Computed values

1. Pb₂TiRuO₆ [#87]: r2SCAN density of states at the Fermi level 0.251 states/eV per atom, spin polarisation near the Fermi level -100 %, largest spin moment on one atom 1.126 μB
2. AuSbS2 [C2/m], at 1 GPa: SCAN density of states at the Fermi level 0.212 states/eV per atom
3. NiMoP [#189]: optB88-vdW density of states at the Fermi level 0.890 states/eV per atom
4. VN [#186]: r2SCAN density of states at the Fermi level 0.448 states/eV per atom, mean Fermi velocity 2.445 10⁵ m/s